amorphous Ga-Zn oxide (Ga:Zn = 1:1), O atom (bonded to 2 Ga and 1 Zn at 1.83 to 2.00 Å) (the lower in coupling of 2 such), defect-free, quenched sample 1; r2SCAN meta-GGA (remark: such values missed their lab check; a learned potential made the glass); quadrupole coupling C_Q of ¹⁷O: 5.18 MHz; field-gradient asymmetry η: 0.53
HfIr3 in Pm-3m; LAK (remark: not checked against measurements); Fermi surface area summed over both spins: 34.5 Å⁻²; mean Fermi velocity: 6.25 ×10⁵ m/s; density of states at the Fermi level: 0.629 states/(eV atom)
Sc substituting for Al paired with an N vacancy at the 180° domain wall on (10-10) in wurtzite AlN, IDB* inversion domain boundary, zigzag, net defect charge +1e, x, y, z = (0.333, 0.667, 0) and (-0.333, 0.333, 0) in the nonpolar parent phase, one defect in every 185 Å² of boundary; r2SCAN on r2SCAN+rVV10 geometries (remark: not checked against measurements; uncorrected for its images' field, which can attract the wall); binding energy to the wall (positive if they attract): 0.333 eV; size of its energy difference between the two domains: 0.000 eV
the gas-phase reaction BCl2(OiPr) → BCl2(OH) + propene; transition-state theory on ωB97M-V//PBE0-D3(BJ) (remark: not checked against measurements); log10 of the high-pressure rate constant in s⁻¹ (200 °C): -11.5; log10 of the high-pressure rate constant in s⁻¹ (300 °C): -7.1; log10 of the high-pressure rate constant in s⁻¹ (400 °C): -4.0
clean W(110) surface, reaction MoO2Cl2 → MoO2Cl* + Cl*, cell footprint 1.13 nm²; r2SCAN+rVV10 (remark: not checked against measurements); reaction energy (from the separated reactants to the adsorbed products, with the surface annealed): -5.53 eV
monoclinic hafnium oxide, O interstitial, charge +1, spin 1/2, about C1 symmetry, nucleus: O with 1 O at 1.38 Å and 3 Hf at 2.17 to 2.77 Å, part of the defect and with the most spin; r2SCAN on HSE06 geometries (remark: in a test radical the isotropic part was over 25% off the all-electron value); isotropic ¹⁷O hyperfine coupling a: -66.6 MHz; axial ¹⁷O hyperfine coupling b (A∥ = a + 2b): -93.0 MHz
anatase TiO2, (001) film clamped to the lattice of LaNiO3, space group I41/amd, the ideal anatase cell's axes a ≤ b; DFT (PBEsol) (remark: the same calculation in PBEsol on the r2SCAN+rVV10 structure missed its lab check); optical permittivity along a: 6.88; optical permittivity along b: 6.88; optical permittivity along c: 6.33
the reaction MoO(N(CH3)2)* → Mo(N(CH3)2)* + O* on Mo(321); harmonic transition-state theory on RPBE//rev-vdW-DF2; log10 of the forward rate constant in s⁻¹ (200 °C): 7.5; log10 of the forward rate constant in s⁻¹ (300 °C): 8.5; log10 of the forward rate constant in s⁻¹ (400 °C): 9.2; log10 of the backward rate constant in s⁻¹ (300 °C, per site at unit coverages): 7.0